{"compound": "bare W(110) surface", "system": "(tert-butyl)(dimethylamino)dimethylsilane adsorbed, cell footprint 1.13 nm²", "method": "transition-state theory on r2SCAN+rVV10", "Arrhenius activation energy of molecular desorption (250 °C) [eV]": 1.21, "log10 of the prefactor of molecular desorption in s⁻¹ (250 °C)": 20.0, "log10 of the rate constant of molecular desorption in s⁻¹ (150 °C)": 5.6, "log10 of the rate constant of molecular desorption in s⁻¹ (250 °C)": 8.3, "log10 of the rate constant of molecular desorption in s⁻¹ (350 °C)": 10.2, "log10 of the rate constant of molecular desorption in s⁻¹ (450 °C)": 11.5}
{"compound": "a-HfO2 (6.7 OH/nm²)", "system": "tetrakis(dimethylamido)hafnium adsorbed on a full inhibitor layer of HCOOH (bound by HCOOH + OH* → CHO2* + H2O; 6.7 per nm²), less one molecule per cell,, cell footprint 1.19 nm²", "method": "transition-state theory on ωB97M-V//r2SCAN+rVV10", "remark": "not checked against measurements; one patch of a glass that a learned potential made; with estimated vibrations", "Arrhenius activation energy of molecular desorption (250 °C) [eV]": 1.25, "log10 of the rate constant of molecular desorption in s⁻¹ (150 °C)": 8.8, "log10 of the rate constant of molecular desorption in s⁻¹ (250 °C)": 11.7}